Simulation summary

Formula & Symmetry & Functional & Principal EFG component Vzz at the Nb site [×10²¹ V/m²] & Nb-site field-gradient asymmetry parameter & Magnitude of CQ(Nb) [MHz] & Position of the highest-frequency peak in the niobium NQR spectrum [MHz] \\
\hline
orthorhombic Nb2O12P3 & Pbcn, #60 & DFT-r2SCAN & 4.24 & 0.77 & 32.8 & 5.19 \\